Calculated properties

The (110) surface of Fe2AlSi [P4/mmm] (3.9 Å film) was studied in r2SCAN+SOC, where its N(E) within ~0.2 eV of E$_{F}$ equals 0.597 states/eV per atom, its maximum atom-resolved spin moment equals 2.524 Bohr magnetons and its magnitude of the largest atomic orbital magnetic moment equals 0.054 Bohr magnetons.

Within rMS-RPBEl, RuCo$_{2}$Cu (1 0 0) [I$\bar{4}$m2] (film thickness 7.0 Å) is found to have a vacuum work function of 4.4 eV.